Calculations on Hf5Si4 [P63/mcm] with DFT (r2SCAN) yield an E_f of -0.8 eV/atom.
With optB88-vdW, we obtain for the (010) surface of Al2AsSb [R-3m] (9.5 Å film) (remark: doubtful: it includes the strain energy of another functional's geometry) a surface energy per unit area of 0.7 J m⁻².
Calculations on Pd6Cu5Ge [Cmmm] with DFT (r2SCAN) yield an E_f of -0.3 eV/atom.
With r²SCAN+D3(BJ), we obtain for a two-dimensional crystal of ordered AuBr0.5I0.5 [P42cm] (1-layer) a m_e* of 1.34 m_e.
Calculations on Te_In^0 (site 4 of 4) in In4Ga4Se7Te [P1] (32-atom cell, μ_i = μ_i(pure element)) with PBEsol+D3 (remark: doubtful: it includes the strain energy of another functional's geometry) yield a formation energy of 2.1 eV.
With DFT (PBEsol), we obtain for the (001) surface of Ca4FeO5 [I4/m] (9.4 Å film) a magnetic moment of 0.4 μB/atom.
With hybrid DFT (HSE06), we obtain for Sr2MgH6 [P-3m1] a median energy of optical excitations of 7.243 eV.
Calculations on the (0001) facet of CrAl3 [P63/mmc] (6.8 Å thick film) with DFT (LDA) yield a surface energy per unit area of 1.2 J m⁻².
With r²SCAN+SOC, we obtain for the (110) facet of Heusler TiPd2Al (19.7 Å thick film) an electron work function of 4.3 eV.
Calculations on the (11-20) surface of ZrAgAl [P-6m2] (4.5 Å film) with DFT (r2SCAN) yield an electron work function of 4.2 eV.
With DFT (r2SCAN), we obtain for the (100) surface of AgCu [P4/nmm] (5.7 Å film) an electron work function of 4.2 eV.
Calculations on a film, in (110) orientation, of SrTcO3 (thickness: approx. 10 Å, indexing: ordered cell, substitution: Se for outermost O) with DFT (r2SCAN) yield an EA of 4.3 eV.
With hybrid DFT (HSE06), we obtain for Co2PtCu5 [Cmmm] a mean density of states in a window of roughly ±0.4 eV centred on E_F of 0.246 states/eV per atom, a degree of spin polarisation around E_F of -13.04 % and a max. atomic spin moment m_s of 2.431 μ_B.
With vdW-DF3-opt1, we obtain for PtPd9Ag2 [P4/mmm] a mean density of states in a window of roughly ±0.4 eV centred on E_F of 1.357 states/eV per atom.
With hybrid DFT (HSE06), we obtain for Mn_Hf in ordered HfGa0.5Al1.5 [R-3m] (substitution level 1/8) an energy of substitution of 1.5 eV.
With DFT (r2SCAN), we obtain for Si_Sb in ordered AlSb0.75P0.25 [P-43m] (doped with 16.7% silicon) a calculated widest DOS gap near the Fermi level E_F of 0.924 eV and a calculated E_gap (HOMO-LUMO) of 0.000 eV.
Calculations on Sb_P (site 3 of 3) in Ga2Al4P3As3 [Cm] (substitution level 1/6) with DD-r²SCANH yield a calculated widest DOS gap near the Fermi level E_F of 2.036 eV and a calculated E_gap (HOMO-LUMO) of 2.036 eV.
Calculations on Hg_Zn^0 (site 3 of 3) in CdHg3Zn3Te7 [R3m] (supercell of 42 atoms) with hybrid DFT (HSE06) yield an avg. 1NN radial relaxation around the defect (+ outward, − inward) of 0.133 Å and a largest host-atom relaxation distance of 0.142 Å.
With BEEF-vdW, we obtain for Sn_i^0 in Pb3SnS4 [Pmm2] (32-atom cell, μ_i = μ_i(pure element)) (remark: doubtful: it includes the strain energy of another functional's geometry) a formation energy of 3.6 eV.
With EAM (force field), we obtain for MgAuAg3 [Cmcm] (remark: doubtful: it relaxed to a cell whose proportions differ from the given one's by over 8%) a bulk modulus of 94 GPa.
Calculations on the (001) surface of PuSb [Fm-3m] (12.3 Å film) with DFT (PBEsol) yield an electron work function of 4.2 eV.
Calculations on CaMg3 [P63/mmc] with optB88-vdW yield a mean density of states in a window of roughly ±0.2 eV centred on E_F of 0.544 states/eV per atom.
Calculations on Ag substituting for Cu in CaCuPtO4 [Imma] (1 in 4) with PBEsol+SOC (remark: doubtful: the moment doesn't fit the electron count, so bands are partly filled on this k-mesh) yield a M_tot per cell of 2.642 μ_B, a max. atomic spin moment m_s of 0.483 μ_B and a largest magnitude of the atomic orbital moment μ_L of 0.030 μ_B.
With DFT (PBEsol), we obtain for Sc4AsTe3 [I4/mmm] a volume of 23 Å3/atom.